DFT results

Within r2SCAN+rVV10 shifted to the HSE06 gap, CsPbInBr6 (space group No. 149) is found to have a refractive index at long wavelengths of 1.85, an electronic permittivity of 3.41, a refractive index at 589 nm of 1.90, a birefringence at long wavelengths of 0.039, a birefringence at 589 nm of 0.046 and a Abbe number of 21. Within r2SCAN+U shifted to the HSE06 gap, KLi2CeBr6 (space group No. 146) is found to have a refractive index at long wavelengths of 1.67, an electronic permittivity of 2.80, a refractive index at 589 nm of 1.69, a birefringence at long wavelengths of 0.008, a birefringence at 589 nm of 0.009 and a Abbe number of 50.